Formula, Space group, System, Functional, Remark, Result
gas-phase protolysis Rh(hfac)(CO)2 + (CH3)2NNH2 → Rh(CH3N(CH3)NH)(CO)2 + Hhfac, -, "Hhfac: hexafluoroacetylacetone (enol), hfac: hexafluoroacetylacetonate", ωB97X-D3(BJ), -, "singlet TS entropy with respect to the isolated reactants (step 1 of 2, 298 K, 1 bar) -185.2 J/(mol K); ZPE(TS) − ΣZPE(separated reactants) for step 1 of 2 on the singlet path 4.2 kJ mol⁻¹"
single Al adatom on 3%-biaxially-tensile-strained monolayer MoS2, -, -, transition-state theory on PBEsol with r2SCAN+rVV10's prefactor, the same calculation in r2SCAN+rVV10 missed its lab check on barriers, hopping rate per path in the easiest direction at 25 °C 3.2e+07 s⁻¹; hopping rate per path in the easiest direction at 100 °C 3.4e+08 s⁻¹; hopping rate per path in the easiest direction at 250 °C 5.1e+09 s⁻¹; hopping rate per path in the easiest direction at 400 °C 2.3e+10 s⁻¹
(100) HfF4 surface, -, "ligand transfer F* + HCOOH → HCOO* + HF, which hands HCOO to a top Hf atom (originally bonded to 6 F), 1.52 nm² cell", transition-state theory on r2SCAN+rVV10, this method missed its lab check on barriers; the products lie above the transition state, "log10 k_ads→TS (s⁻¹) at 150 °C, adsorbed state as reactant -1.0; log10 k_ads→TS (s⁻¹) at 250 °C, adsorbed state as reactant 1.6; log10 k_ads→TS (s⁻¹) at 350 °C, adsorbed state as reactant 3.3"
elementary step CH4* + * → CH3* + H* on NiAl(100) with Al termination, -, -, rev-vdW-DF2, -, "d(C–H) at the transition state for the bond being cleaved 1.44 Å; ν_imag of the transition state (magnitude, slab frozen) 1299 cm⁻¹; net Bader charge of the adsorbate at the transition state -0.71 e; ΔZPE‡ (forward) -0.15 eV"
reaction Rh(C2H4)2(Cp)* → Rh(C2H4)2* + (Cp)* on Rh(100), -, -, harmonic transition-state theory on rev-vdW-DF2, "this method missed its lab check on barriers; an adsorbate's ring lies on the surface, and has nearly left its metal; the barrier may be too low, as DFT didn't follow the whole path", log₁₀ of the forward rate constant kf (s⁻¹) at 200 °C 10.4; log₁₀ of the forward rate constant kf (s⁻¹) at 300 °C 10.8; log₁₀ of the forward rate constant kf (s⁻¹) at 400 °C 11.1
"Zn/Mo co-substituted GaN in the layered hexagonal phase, kept flat, with cation-site fractions of 25% and 8.33%, respectively", -, "stress-free, one quasi-random Ga32Zn12Mo4N48 cell", PBEsol, not checked against measurements, lattice parameter a 3.336 Å; c lattice parameter 4.746 Å
amorphous In-Ga-Zn oxide (In:Ga:Zn = 10:1:1), -, "Ga atom (neighbours O at 1.83, 1.84, 1.86 and 1.87 Å; nearest metal In at 3.21 Å), defect-free, quenched sample 7", r2SCAN, not checked against measurements; a learned potential made the glass, initial-state chemical shift of the Ga 1s binding energy from its mean in the defect-free film -0.12 eV
gaseous PdCp(NH2), -, name: amido(cyclopentadienyl)palladium, CCSD(T)//ωB97X-D3(BJ), not checked against measurements; lacks the spin-orbit correction, vertical detachment energy of the rearranged anion 2.24 eV
free-standing (001) slab of polar orthorhombic (Pca21) Hf0.5Zr0.5O2 with 6 cation layers, -, "polar axis c, Hf and Zr in alternate planes, 1×2 cell, with 2 × (OH⁻ added on the positive face and H⁺ added on the negative face), doped with 2 Dy for Hf and 1 O vacancy per 53 Å² cell, dopants in the middle layers", r2SCAN+rVV10, not checked against measurements; includes the doped film's leaving its phase; includes a move of the O vacancy to the surface; sensitive to the arrangement of H; the k-mesh can miss a band edge; 4f levels left out, surface ionization energy at the positive end of the polarization 5.27 eV; ionization energy of the negative polar surface 7.20 eV; electron affinity E_vac − EC on the side with positive bound polarization charge 2.62 eV; electron affinity (negative polarization face) 4.55 eV; calculated band gap Eg (counting any surface states) 2.65 eV
SiO2 on (110) silicon, -, O atom (bonded to 3 Si at 1.76 to 1.81 Å; 2.4 Å from the defect's centre; 0.3 Å into the Si from the interface) at interstitial H (charge +1; 0.1 Å into the amorphous SiO2 from the interface) in a stack, r2SCAN ΔSCF on HSE06 geometries, atoms' shifts narrowly missed their lab check; one small model of the interface; atoms move off their sites, "ΔBE (O 1s, same atom, with defect minus without) 2.32 eV"
Si2H6* → SiH3SiH2* + H* on Si-precovered Co/Si-terminated CoSi(100) (13.7 Si/nm²), -, 1.17 nm² cell, RPBE//rev-vdW-DF2, "the reactant is unbound in this method, so this means little", activation energy from the adsorbed reactant 0.56 eV
rupture of the Si–N linkage of Si(NH2)F2–N(SiH3)2 (a molecular model of silicon nitride) by H3PO4 and H3O⁺ acting together in water, -, "3 further explicit waters, etchant at 1 mol/L, its parts already together, associative path", ωB97M-V/SMD//B3LYP-D4, "this method missed its lab check; no saddle was found, so a constrained structure stands in for it", "first transition-state free energy referenced to the reactants at infinite separation (silicon–oxygen bond formation, 25 °C) 13.0 kJ mol⁻¹"
interstitial H near the interface of Al2O3 on cation-terminated In0.5Ga0.5As(001), -, "4.4 Å into the amorphous Al2O3 from interface 1, the upper cation-terminated (001) face of In0.5Ga0.5As against Al2O3, bonded to 1 O at charge +1, bonded to 1 Al at charge -1", HSE06, one site in one model; one charge is only metastable; not converged with the cell's size; its depth differs with its charge; this method missed its lab check, thermodynamic transition level ε(+1/-1) relative to the valence band maximum of amorphous Al2O3 3.71 eV; E_CBM(a-Al2O3) − ε(+1/-1) 1.73 eV
beta-gallium(III) oxide, "C2/m, #12", "Ge_Ga-Fe_Ga associate, charge 0, spin 2, on the Ga site with 4 O at a mean 1.84 Å and the Ga site with 6 O at a mean 2.00 Å, about C1 symmetry, nucleus: O with 2 Ga at 1.79 to 1.90 Å and 1 Fe at 2.06 Å, 2.06 Å from the atom with the most spin", DD-PBE0 on HSE06 geometries, -, a_iso(¹⁷O) -11.4 MHz; A_dip(¹⁷O) (A∥ = A_iso + 2A_dip) -1.74 MHz; quadrupolar coupling constant χ of oxygen-17 -4.62 MHz; N↑ − N↓ in the atom's Voronoi cell 0.045 electrons
In2O3 (amorphous), -, "O atom (bonded to 4 In; 2.73 Å from the defect) at an O vacancy holding one H (charge +1; as H on metal; the missing O was bonded to 4 In; nearest metals In at 1.9 Å, In at 2.2 Å, In at 2.2 Å, In at 2.7 Å and In at 3.4 Å)", r2SCAN, such values missed their lab check; a learned potential made the glass, NQCC C_Q for ¹⁷O -1.27 MHz; quadrupolar asymmetry 0.87
homogeneous gas-phase protolytic reaction between SiHCl3 and HBr producing SiBrCl3 and H2, -, -, PBE0-D3(BJ)//ωB97X-D3(BJ), the same calculation in ωB97M-V missed its lab check on activation energies, enthalpy barrier at 298 K with respect to the free reactants on the singlet potential energy surface 155.8 kJ mol⁻¹
gaseous SnMe3(OSiH3), -, name: trimethyl(siloxo)tin, binary-encounter-Bethe (BEB) theory on Hartree-Fock orbitals with an ωB97M-V threshold, this method missed its lab check, maximum total EI cross section 17.6 Å²
a-In–Ga–Zn–O with cation ratio In:Ga:Zn = 1:1:2, -, "Zn atom (bonded to 4 O at 1.94 to 2.20 Å), defect-free, quenched sample 7", LAK on r2SCAN geometries, such values missed their lab check; a learned potential made the glass, ⁶⁷Zn NQCC (C_Q) 30.4 MHz
CH3C(CH2)CH3 adsorbed on Al-terminated θ-CuAl2(001) precovered with 2.7 (Cp) per nm², -, 1.83 nm² cell, rev-vdW-DF2, this method missed its lab check on clean surfaces; the clean surface's cell may differ in width; it binds differently on the clean surface, adsorption energy penalty vs. the clean surface (positive = weaker binding) 0.49 eV
cubic diamond (carbon), -, "V_C-Be_C associate, charge +1, spin 1/2, about Cs symmetry, nucleus: C with 3 C at 1.50 to 1.51 Å and 1 Be at 2.03 Å, with the most spin", HSE06, may not be the lowest state of this charge, isotropic HFCC for ¹³C 75.6 MHz; ¹³C anisotropic hyperfine parameter b (A∥ = a + 2b) 30.0 MHz; N↑ − N↓ in the atom's Voronoi cell 0.271 electrons; s-orbital spin population in the atom's PAW sphere 0.016 electrons; p-orbital spin population in the atom's PAW sphere 0.164 electrons
Ge (germanium), -, "P_Ge-P_Ge associate, net spin 0 μB at charge +2 and 1 μB at charge +1", HISS, the pair isn't bound at some charges; this method missed its lab check, (2+/+) charge transition level above the VBM 0.34 eV; (2+/+) charge transition level below the CBM 0.72 eV
reaction Ir(EtCp)(chd)* + O* → Ir(cyclo[CH2CHCHCHCHCH])(EtCp)* + OH* on Ir(211) precovered with 7.7 O per nm², -, "1.82 nm² cell, chd: 1,3-cyclohexadiene", r2SCAN+rVV10//rev-vdW-DF2, "the same calculation in rev-vdW-DF2 missed its lab check on clean surfaces' barriers; an adsorbate's ring lies on the surface, and has nearly left its metal", transition-state energy relative to the separately adsorbed reactants 1.73 eV
free-standing (001) slab of polar orthorhombic (Pca21) HfO2 with 6 cation layers, -, "polar axis c, 1×2 cell, with 2 × (OH⁻ added on the positive face and H⁺ added on the negative face), doped with 2 Lu for Hf and 1 O vacancy per 52 Å² cell, dopants in the outermost cation layer at the polarization's negative face", LDA on r2SCAN+rVV10 geometries, not checked against measurements, "E_sol(Lu), bixbyite Lu2O3 consumed, monoclinic HfO2 released -0.340 eV per Lu"
gaseous Sc(CH3O)2Br, -, -, ωB97X-D3(BJ), -, electric dipole magnitude 4.06 D